Q: What does DFT-HSE06 give for the Li_Ga defect (10-fold site) in BaGa6Zn2 [No. 123] (1 in 24)?
A: The near-Fermi-level density of states (DOS, window half-width ≈ 0.4 eV) is 0.289 states/eV per atom.

Task: estimate the DFT-HSE06 result for Cu substituting for Zn (6-fold site) in SrZn5 [P6/mmm] (1 in 30).
Answer: near-Fermi-level density of states (DOS, window half-width ≈ 0.4 eV) 0.351 states/eV per atom

Q: What does r2SCAN+SOC give for Y substituting for Sc in Sc2Ir6B [Fm-3m] (1 in 8) (remark: doubtful)?
A: The near-Fermi-level density of states (DOS, window half-width ≈ 0.4 eV) is 0.489 states/eV per atom.

Task: estimate the DFT-PBEsol result for the Ir_Mg^{0} defect (next to 2 Ir and 7 Mg) in IrMg6 [No. 63] (42-atom cell).
Answer: near-Fermi-level density of states (DOS, window half-width ≈ 0.4 eV) 0.462 states/eV per atom

Q: What does DFT-r2SCAN give for Ir5PtSc6 [No. 65]?
A: The near-Fermi-level density of states (DOS, window half-width ≈ 0.4 eV) is 0.329 states/eV per atom.

Q: What does DFT-HSE06 give for C substituting for N (site 2 of 3) in Nb2MoN3 [P-6m2] (1 in 24)?
A: The near-Fermi-level density of states (DOS, window half-width ≈ 0.4 eV) is 0.294 states/eV per atom.

Task: estimate the DFT (LDA) result for the V_La^{0} defect in LaMgSn [No. 139] (30-atom cell) (remark: doubtful: the average over energy may be far from the value at the Fermi level itself, and can even change the other way).
Answer: near-Fermi-level density of states (DOS, window half-width ≈ 0.4 eV) 0.555 states/eV per atom

Task: estimate the r2SCAN+SOC result for L12 Ir3V.
Answer: near-Fermi-level density of states (DOS, window half-width ≈ 0.4 eV) 0.612 states/eV per atom

Task: estimate the rev-vdW-DF2 result for AuGa2 [No. 139] (under -1% of biaxial strain in the (001) plane).
Answer: near-Fermi-level density of states (DOS, window half-width ≈ 0.4 eV) 0.291 states/eV per atom

Q: What does DFT-r2SCAN give for K substituting for Sr in Sr2Pd3GaGe4 [C222] (1 in 6)?
A: The near-Fermi-level density of states (DOS, window half-width ≈ 0.4 eV) is 0.407 states/eV per atom.

Task: estimate the DFT-PBEsol result for Ti3IrCo2 [P-3m1].
Answer: near-Fermi-level density of states (DOS, window half-width ≈ 0.4 eV) 0.981 states/eV per atom, near-E_F spin polarization 11.95 %, Voigt–Reuss–Hill shear modulus 69.22 GPa, Young's modulus (Voigt–Reuss–Hill average) 186.0 GPa, elastic constant C11 299.9 GPa and elastic constant C12 156.7 GPa

Task: estimate the HISS result for In substituting for Cu in L10 AuCu [P4/mmm] (1 in 16) (remark: doubtful: it relaxed to a cell whose proportions differ from the given one's by over 8%).
Answer: near-Fermi-level density of states (DOS, window half-width ≈ 0.4 eV) 0.224 states/eV per atom